First-principles data

## Y-doped wurtzite GaN with Y on 33.3% of cation sites, (0001) film at -2% biaxial strain, one quasi-random Ga32Y16N48 cell
r2SCAN+rVV10 results
remark: not checked against measurements
electromechanical coupling kt²: 5.6 %